DFT results

crystal	space group	method	result	lab value
rhombohedral Na6BiSb	R-3m	DFT (PBE)	D_calc 3.52 g/cm3; energy above the lowest-energy combination of other phases 19 meV atom⁻¹; atomization energy per atom 1.86 eV/atom; density of states at the Fermi level 0.003 per eV per atom	-
tetragonal BaPt2As2	I4/mmm	DFT (r2SCAN)	calculated energy gap 0.00 eV	-
rhombohedral Lu2Co11Ni6	R-3m	DFT (r2SCAN)	D_calc 9.64 g/cm3; energy above the lowest-energy combination of other phases 24 meV atom⁻¹; atomization energy per atom 4.81 eV/atom; density of states at the Fermi level 0.63 per eV per atom	-
orthorhombic K2Pd3Se4	Fmmm	DFT (r2SCAN)	ΔEf -0.81 eV/atom	-
rhombohedral Li3CuS2	R-3c	DFT (r2SCAN)	mean atomic volume 16.2 Å3/atom	-
monoclinic CdIn2Te2Se2	C2	DFT (r2SCAN)	magnetic moment 0.00 μB/atom	-
SiF4	I-43m	HSE06+D3	magnetic moment 0.00 μB/atom	-
monoclinic NaTa2Se6	C2/m	DFT (r2SCAN)	D_calc 5.91 g/cm3; atomization energy per atom 4.38 eV/atom; density of states at the Fermi level 0.25 per eV per atom	-
cubic U2Ta6N7	Fm-3m	DFT (r2SCAN)	ΔEf -1.16 eV/atom	-
orthorhombic ordered PSe0.5S0.5	Ama2	r2SCAN+D4	mean atomic volume 33.1 Å3/atom	-
tetragonal UPdAs2	P4/nmm	DFT (r2SCAN)	D_calc 10.60 g/cm3; energy above the lowest-energy combination of other phases -20 meV atom⁻¹; atomization energy per atom 4.63 eV/atom; density of states at the Fermi level 0.43 per eV per atom	-
trigonal BaNiTeO6	P312	r2SCAN+U	ΔEf -1.64 eV/atom	-
TlB3O5	P212121	r2SCAN+rVV10	shear modulus of elasticity 18 GPa; Young's modulus E 47 GPa	-
tetragonal SrAgTeF	P4/nmm	r2SCANh	calculated energy gap 2.39 eV	-
orthorhombic CsCuTe	Cmcm	DFT (PBE)	magnetic moment 0.00 μB/atom	-
LiAuSe	Fddd	r2SCAN+rVV10	D_calc 7.46 g/cm3; energy above the lowest-energy combination of other phases 41 meV atom⁻¹; atomization energy per atom 3.41 eV/atom	-
HoAu2	Imma	DFT (PBE)	D_calc 14.19 g/cm3; energy above the lowest-energy combination of other phases 110 meV atom⁻¹; density of states at the Fermi level 0.50 per eV per atom	-
monoclinic MgBeSiC2	P2/m	HSEsol	ΔEf -0.15 eV/atom	-
tetragonal RaOs2O6	P4/m	DFT (r2SCAN)	calculated energy gap 0.00 eV	-
K2TlVO4	Ccc2	DFT (r2SCAN)	D_calc 4.53 g/cm3; atomization energy per atom 4.58 eV/atom	-
monoclinic calcium perchlorate	C2/c	r2SCAN+rVV10	D_calc 2.79 g/cm3; energy above the lowest-energy combination of other phases 93 meV atom⁻¹; atomization energy per atom 3.23 eV/atom	Ca(ClO4)2 (Pbca): density = 2.65 g/cm³ (298 K)
NaLiBa2F6	I4/m	hybrid DFT (HSE06)	calculated energy gap 8.49 eV	-
orthorhombic Au2AgIn	Pmmn	DFT (r2SCAN)	calculated energy gap 0.00 eV	-
trigonal HfNb2C3	P-3m1	DFT (r2SCAN)	ΔEf -0.80 eV/atom	-